Simulation summary

Fe2AlTiO6 (P1)
functional: r2SCAN+U
volume: 9.9 Å³ per atom

La2NiMnO6 (P6_3/mmc)
functional: r2SCAN+rVV10
volume: 12.4 Å³ per atom